First-principles data

When the etch step (*O)3Si(OH) + H2O(g) + NH3(g) → (*O)2Si(OH)2 + *OH + NH3(g) (H2O breaking the Si-O back bond, with NH3 as the proton's relay) on amorphous SiO2 with a surface OH density of 4.1 nm⁻² (Si site with initial Si-O bond lengths of 1.59, 1.62, 1.64 and 1.65 Å, cleavage of the 1.62 Å bond, 1.45 nm² surface cell) is calculated with rev-vdW-DF2//r2SCAN+rVV10 (remark: r2SCAN+rVV10 missed its lab check on barriers; one patch of a glass that a learned potential made; one site of one small amorphous model; the saddle covers only part of the step; the surface is metastable, as it has a lower form), the reaction barrier measured from the adsorbed initial state is 1.02 eV, the barrier height relative to the separated reactants is -0.55 eV and the E_a,rev (from adsorbed products) is 0.08 eV.

When the reaction N-H* + SiMe3(NEt2) → N-SiMe3* + HNEt2 (first ligand exchange) on β-Si3N4 (0001) surface with NH2 and NH densities of 6.0 and 6.0 nm⁻², respectively (1.50 nm² surface cell) is calculated with rev-vdW-DF2//r2SCAN+rVV10 (remark: r2SCAN+rVV10 missed its lab check on barriers; a higher saddle may lie on the way), the activation energy with respect to the adsorbed reactant is 1.77 eV and the transition state energy with respect to the isolated reactants is 1.22 eV.

We ran HSE06-D3(BJ)//r2SCAN+rVV10 on the etch step (*Si)(*SiH)2SiF + HCl(g) → (*SiH)2SiClF + *SiH (HCl breaking the Si-Si back bond) on hydrogen-terminated silicon (110) with one Si-H bond per top-layer atom (1.25 nm² surface cell) (remark: r2SCAN+rVV10 missed its lab check on barriers) and found that its reaction barrier measured from the adsorbed initial state is 2.16 eV, its barrier height relative to the separated reactants is 1.91 eV and its reverse barrier is 2.46 eV.

When the etch step (*Ge)(*GeH)(*Si)SiH + HF(g) → (*Ge)(*Si)SiHF + *GeH2 (HF breaking the Si-Ge dimer bond) on Si0.5Ge0.5(100)-(2×1) with its dimer atoms each bearing one H (initial bond lengths at one Si site: Si–H 1.49 Å, Si–Si 2.36 Å, Si–Ge 2.40 and 2.45 Å, cell area 1.22 nm²) is calculated with ωB97M-V//r2SCAN+rVV10 (remark: r2SCAN+rVV10 missed its lab check on barriers; one random arrangement of the alloy), the reaction barrier with respect to the adsorbed reactant is 1.62 eV, the TS energy relative to separated reactants is 1.40 eV, the reverse barrier is 2.63 eV and the E_a,overall (largest rise from any state to a later one) is 1.62 eV.

When the reaction O-[C3H9Si]* + Mo(NtBu)2(NMe2)2 → O-Mo(NtBu)2(NMe2)* + [C3H9Si]NMe2 (Mo(NtBu)2(NMe2)2 = bis(tert-butylimido)bis(dimethylamido)molybdenum) at a full inhibitor layer of (dimethylamino)trimethylsilane (bound by SiMe3(NMe2) + H* → SiC3H9* + C2H7N; 2.7 per nm²), less one molecule per cell, on amorphous Al2O3 with 7.2 OH per nm² (1.11 nm² cell) is calculated with r2SCAN+rVV10 (remark: not checked against measurements; crowded by its periodic images; one patch of a glass that a learned potential made; the slab has a lower form), the energy barrier with respect to the adsorbed state is 1.66 eV.

We ran rev-vdW-DF2//r2SCAN+rVV10 on the etch step (*Ge)3GeH + HBr(g) → (*Ge)3GeBr + H2(g) (HBr replacing H) on hydrogen-terminated germanium (111) with one Ge-H bond per top-layer atom (1.25 nm² surface cell) (remark: r2SCAN+rVV10 missed its lab check on barriers) and found that its reaction barrier measured from the adsorbed initial state is 0.88 eV, its barrier height relative to the separated reactants is 0.72 eV, its E_a,rev (from adsorbed products) is 1.74 eV and its effective barrier (largest energy rise from an earlier to a later state along the pathway, including desorption) is 0.88 eV.